Calculated properties

MgY2Al (P4/mmm), neutral Al vacancy, 32-atom cell, from the pure elements / DFT-PBEsol / formation energy: 2.27 eV
Rb5RhSeO2 (P4/mmm), neutral Se vacancy, 36-atom cell, from the pure elements / DFT-PBEsol / formation energy: 3.73 eV
W2S3Se (Imm2), neutral H interstitial, 24-atom cell, from the pure elements / r2SCAN+D3(BJ) / formation energy: 1.45 eV
Cs2IrF6 (caesium hexafluoroiridate(IV)) (Fm-3m, no. 225), neutral Ir-site vacancy, relative to the pure elements, supercell of 36 atoms / DFT-PBEsol / formation energy: 7.28 eV
MgAu2Sn (P4/mmm), neutral B interstitial, 32-atom cell, from the pure elements / DFT-r2SCAN / formation energy: 2.25 eV
ScRu3Sn2 (P-3m1, no. 164), neutral Sn-site vacancy (site 2 of 3), relative to the pure elements, supercell of 36 atoms / DFT-r2SCAN / formation energy: 3.45 eV
Hf2ZrTaS8 (P2/m), neutral S vacancy (site 3 of 4), 24-atom cell, from the pure elements / DFT-r2SCAN (remark: doubtful: it includes the strain energy of another functional's geometry) / formation energy: 4.30 eV
Y2Ir3Ga (P6_3/mmc, no. 194), neutral Ir-site vacancy, relative to the pure elements, supercell of 36 atoms / r2SCAN+D3(BJ)-ATM+SOC (remark: doubtful: it includes the strain energy of another functional's geometry) / formation energy: 2.42 eV
In4Al3P3As4 (P1, no. 1), neutral P-site vacancy (site 3 of 3), relative to the pure elements, supercell of 42 atoms / DFT-HSE06 (remark: doubtful: it includes the strain energy of another functional's geometry) / formation energy: 3.27 eV
Sc2PbZrO6 (R3), neutral Pb interstitial, 30-atom cell, from the pure elements / DFT-HSE06 / formation energy: 6.46 eV
ordered PtSe1.5Te0.5, neutral Te-on-Se antisite (site 3 of 3) in a sheet, relative to the pure elements, supercell of 24 atoms / DFT (LDA) (remark: doubtful: it includes the strain energy of another functional's geometry) / formation energy: 0.09 eV
K2OsBr6 (Fm-3m), neutral Br-on-Os antisite, 36-atom cell, from the pure elements / PET-OMat-S (machine-learned potential) (remark: doubtful: the cell's symmetry or starting geometry may have kept it from a lower structure) / formation energy: 2.69 eV
ScRhZn4 (F-43m, no. 216), neutral Sc-on-Rh antisite, relative to the pure elements, supercell of 24 atoms / r2SCAN+D3(BJ)-ATM / formation energy: 1.99 eV
Fe3GaSn2 (P6/mmm, no. 191), neutral Ga-site vacancy, relative to the pure elements, supercell of 36 atoms / DFT-PBEsol (remark: doubtful) / formation energy: 3.50 eV
Au4CuInSn6 (P1, no. 1), neutral Sn-site vacancy (next to 4 Au and 2 Cu), relative to the pure elements, supercell of 24 atoms / r2SCAN+SOC (remark: doubtful: it includes the strain energy of another functional's geometry) / formation energy: 1.28 eV
InGa2P2Sb (Cm, no. 8), neutral P-on-In antisite, relative to the pure elements, supercell of 36 atoms / DFT-PBEsol (remark: doubtful) / formation energy: 2.02 eV
TaNb2Mo2Si10 (Fmmm), neutral Ta-on-Nb antisite, 45-atom cell, from the pure elements / DFT-HSE06 (remark: doubtful: it includes the strain energy of another functional's geometry) / formation energy: 0.19 eV
PdAu9Ag2 (P4/mmm, no. 123), neutral Au-site vacancy (site 3 of 4), relative to the pure elements, supercell of 24 atoms / optB86b-vdW (remark: doubtful: it includes the strain energy of another functional's geometry) / formation energy: 0.81 eV
YAgS2 (P-42_1m, no. 113), neutral S-site vacancy, relative to the pure elements, supercell of 32 atoms / vdW-DF3-opt2 (remark: doubtful: it includes the strain energy of another functional's geometry) / formation energy: 3.17 eV
TaSn2S3Se3 (P3m1, no. 156), neutral S-on-Se antisite (site 1 of 3), relative to the pure elements, supercell of 36 atoms / DFT (LDA) (remark: doubtful: it includes the strain energy of another functional's geometry) / formation energy: -0.35 eV
Ca2AuCuP2 (P-6m2), neutral Au-on-Ca antisite, 24-atom cell, from the pure elements / OFR2 (remark: doubtful: it includes the strain energy of another functional's geometry) / formation energy: 3.30 eV
Ta2Mo (P-3m1), neutral Ta-on-Mo antisite, 36-atom cell, Ta-rich / DFT-r2SCAN / formation energy: -0.03 eV
CsMnCl3 (Pm-3m), neutral H interstitial, 30-atom cell, from the pure elements / WC (remark: doubtful: it includes the strain energy of another functional's geometry) / formation energy: 1.41 eV
Ti6Bi2N (P-3m1), neutral Bi interstitial, 27-atom cell, from the pure elements / DFT-r2SCAN / formation energy: 4.87 eV